First-principles data

With r2SCAN molecular dynamics, we obtain for the recoil ejection of Br from the surface of amorphous HfO₂ with 6.7 OH per nm², then with OH replaced by Br at 3.3 per nm² (kick along the outward normal to the Br atom, which has 2 Br-Hf bonds to the surface and lies 2.00 Å below the highest atom, 1.19 nm² cell at 0 K) (remark: not checked against measurements; it probably comes clear as an ion, and the cost of making it neutral is counted; a learned potential made the glass) an outward kinetic energy left to the Br once it has escaped (estimated after a recoil of 6.526 eV) of 0.39 eV.